Q: What does r2SCAN+U give for CuHfO3 (P21/c)?
A: The density ρ is 8.85 g cm⁻³ and the energy relative to the most stable decomposition products is 122 meV/atom.

Q: What does r²SCAN give for orthorhombic BaLaGaO₄ (barium lanthanum gallium oxide) (P2₁2₁2₁)?
A: The density ρ is 6.33 g cm⁻³, the energy relative to the most stable decomposition products is -19 meV/atom and the cohesive energy per atom is 5.87 eV atom⁻¹.

Task: estimate the r2SCAN+U result for Ni2(PO4)F (C2/c).
Answer: density ρ 4.45 g cm⁻³ and energy relative to the most stable decomposition products 18 meV/atom

Task: estimate the r²SCAN result for K2GeH2 (P-1).
Answer: density ρ 1.70 g cm⁻³, energy relative to the most stable decomposition products 126 meV/atom, cohesive energy per atom 2.18 eV atom⁻¹ and density of states at the Fermi level 0.18 per eV per atom

Task: estimate the r²SCAN result for triclinic AgAu₃O₆ (silver gold oxide) (P1).
Answer: density ρ 10.07 g cm⁻³, energy relative to the most stable decomposition products 43 meV/atom and cohesive energy per atom 3.15 eV atom⁻¹

Task: estimate the r2SCAN+rVV10 result for cubic Y₄AsTe₃ (Pm3̄m).
Answer: density ρ 6.07 g cm⁻³, energy relative to the most stable decomposition products 83 meV/atom, cohesive energy per atom 5.08 eV atom⁻¹ and density of states at the Fermi level 0.47 per eV per atom

Task: estimate the r²SCAN result for orthorhombic Re₂RuB₆ (rhenium ruthenium boride) (Cmcm).
Answer: density ρ 11.06 g cm⁻³, energy relative to the most stable decomposition products -1 meV/atom, cohesive energy per atom 6.92 eV atom⁻¹ and density of states at the Fermi level 0.19 per eV per atom

Task: estimate the r²SCAN result for Li2Sc2HfC2O2 (R-3m).
Answer: density ρ 5.77 g cm⁻³, energy relative to the most stable decomposition products 21 meV/atom, cohesive energy per atom 6.11 eV atom⁻¹ and density of states at the Fermi level 0.09 per eV per atom

Task: estimate the r²SCAN result for tetragonal Na₄RuGe (sodium ruthenium germanide) (P4/nmm).
Answer: density ρ 2.49 g cm⁻³, cohesive energy per atom 2.50 eV atom⁻¹ and density of states at the Fermi level 0.498 per eV per atom

Task: estimate the r²SCAN result for trigonal Mg₂HgTe₃ (magnesium mercury telluride) (P3₁).
Answer: density ρ 5.10 g cm⁻³, energy relative to the most stable decomposition products 11 meV/atom and cohesive energy per atom 2.55 eV atom⁻¹

Q: What does r²SCAN give for orthorhombic FeCoSi₄ (iron cobalt silicide) (Cmce)?
A: The density ρ is 5.03 g cm⁻³, the energy relative to the most stable decomposition products is 63 meV/atom, the cohesive energy per atom is 4.96 eV atom⁻¹ and the density of states at the Fermi level is 0.21 per eV per atom.

Task: estimate the r2SCAN+rVV10 result for Li2Ti3Fe2Co2Ge3 (Imm2).
Answer: density ρ 7.02 g cm⁻³ and cohesive energy per atom 4.56 eV atom⁻¹

Q: What does r²SCAN give for tetragonal TaReSi₄ (tantalum rhenium silicide) (P4/mmm)?
A: The density ρ is 9.73 g cm⁻³, the energy relative to the most stable decomposition products is 74 meV/atom, the cohesive energy per atom is 6.04 eV atom⁻¹ and the density of states at the Fermi level is 0.22 per eV per atom.

Task: estimate the r²SCAN result for tetragonal BaIr₄Si₄ (barium iridium silicide) (I4/m).
Answer: density ρ 10.66 g cm⁻³, energy relative to the most stable decomposition products 30 meV/atom, cohesive energy per atom 6.29 eV atom⁻¹ and density of states at the Fermi level 0.37 per eV per atom

Task: estimate the r2SCAN+rVV10 result for orthorhombic Si₂B₆As (Ccce).
Answer: density ρ 3.02 g cm⁻³ and cohesive energy per atom 5.74 eV atom⁻¹

Q: What does r²SCAN give for ZrTi3C4 (R-3m)?
A: The density ρ is 5.40 g cm⁻³, the energy relative to the most stable decomposition products is 53 meV/atom, the cohesive energy per atom is 7.21 eV atom⁻¹ and the density of states at the Fermi level is 0.13 per eV per atom.